Calculated properties

1. Mo$_{2}$V$_{3}$ [R$\bar{3}$m]: DFT-HSE06 (remark: doubtful: it includes the strain energy of another functional's geometry) E$_{form}$ -0.13 eV atom⁻¹